Task: estimate the DFT-r2SCAN result for an O atom (bonded to 1 In, 1 Ga and 2 Zn; 2.50 Å from the defect) at an O vacancy holding two H (charge 0; as two H on metals; the missing O was bonded to 1 In, 1 Ga and 2 Zn; nearest metals Zn at 1.9 Å, Ga at 1.9 Å, Zn at 2.2 Å, In at 2.8 Å and Ga at 3.4 Å) in amorphous In-Ga-Zn oxide (In:Ga:Zn = 3:1:2) (remark: such values missed their lab check; a learned potential made the glass).
Answer: C_Q(¹⁷O) -2.13 MHz and asymmetry parameter of the nuclear quadrupole interaction 0.77

Q: What does PBEsol on r²SCAN geometries give for 1/6[11-2](111) slip in cubic cadmium(II) sulfide (F-43m) (glide-type plane, not shuffle) (remark: not checked against measurements)?
A: The unstable stacking-fault energy, relaxed only along the normal is 631 mJ/m² and the γ-surface energy at the full slip vector, atoms relaxed only perpendicular to the slip plane is -4.2 mJ/m².

Task: estimate the rev-vdW-DF2 result for the reaction CH3C(C)C(CH3)O* + O* → CH3C(C)C(CH2)O* + OH* on Ru(0001) (remark: this method missed its lab check; the barrier may be too low, as DFT didn't follow the whole path).
Answer: transition-state energy relative to the separately adsorbed reactants 1.25 eV

Task: estimate the DFT-r2SCAN result for an In atom (bonded to 5 O; 3.67 Å from the defect) at interstitial H (charge -1; as H on metal; nearest metals In at 1.9 Å, In at 2.0 Å, In at 2.2 Å, In at 3.2 Å and Zn at 3.3 Å) in amorphous In-Zn oxide (In:Zn = 5:1) (remark: such values missed their lab check, which had only other elements; a learned potential made the glass; usually not the lowest form at this charge).
Answer: ¹¹⁵In NMR quadrupolar coupling parameter C_Q -295 MHz and asymmetry parameter of the nuclear quadrupole interaction 0.76